First-principles data

compound  symmetry  system  functional  remark  result
HfZrO4  I-4m2  +3% shear strain between [110] and [001]  r²SCAN  without LO-TO splitting  highest Γ-point phonon frequency 637 cm⁻¹
tetragonal barium carbide  I4/mmm  on the lattice of SrC2  GW (G₀W₀@PBE)  -  calculated Eg^dir 3.479 eV
rhombohedral RuCoNi₂Al₄  R3̄m  -  PBE  -  volume 12.4 Å³/atom
Hf4ZrN5  R-3m  at 6 GPa  rev-vdW-DF2  -  calculated band gap 0.00 eV